Computed values

NbSeTe, two-dimensional crystal, at the lattice parameters of ReSeTe | PBEsol | work function 4.92 eV